| Compound | Case | Functional | Remark | IIR per cell (E ⊥ surface) [km/mol] |
|---|---|---|---|---|
| (101)-oriented alpha-cristobalite SiO₂ with 4.9 Q3 Si-OH surface sites per nm² | band of the Si-O stretch of O bonded to Hf and Si (mixed with the Hf-O stretch of O bonded to Hf and Si; one mode per cell) at the reacting site after the step O-H* + HfCp(NMe2)3 → O-Hf(C5H5)(NMe2)2* + HNMe2, simulation cell of 1.6 nm² | r2SCAN+rVV10 | not checked against measurements; the product may have lower forms | 380 |